MgCu2Zn4(0001) [R-3m, #166], 6.2 Å thick
functional: r²SCAN
work function: 4.30 eV

MgPbSnSe3 [P3m1], (11-20) surface, 4.1 Å film
functional: GLLB-SC
calculated Eg (direct): 3.601 eV

Ir10CoNi [Cm, #8]
functional: PBEsol
calculated density: 20.74 g/cm3
average nearest-neighbor distance ⟨dNN⟩: 2.637 angstrom
cell parameter a: 5.412 angstrom
length of lattice vector b: 8.678 angstrom
c: 7.085 angstrom
angle between the a and c axes of the conventional cell: 101.0 deg

IrSbP [P21/c, #14]
functional: WC
remark: doubtful
electron effective mass m*: 0.49 m_0